First-principles data

Ru(0001), with a quarter layer of O in hcp hollows (2×2), surface Ru atom (bonded to O and 9 Ru, and to 2 C of the adsorbate; 1.0 Å below the adsorbate-free surface's top heavy atom) beside intact adsorbed benzaldehyde, coverage 0.99 per nm² by PBEsol ΔSCF on r²SCAN+rVV10 geometries (remark: its lab check passed, but had no case like this; a bond of the surface opens) -> core-level Ru 3d5/2 binding energy (from the Fermi level, calibrated to one measured line) 280.02 eV, core-level Ru 3d5/2 binding-energy shift (relative to the substrate's own line) 0.03 eV